Computed values

Formula & Method & Remark & Solute segregation energy from the preferred site in bulk ruthenium (negative for binding) [eV] \\
\hline
Mo diffusion along the (21-31) twin boundary in hcp Ru & PBEsol & the same calculation in r2SCAN missed its lab check & -0.33 \\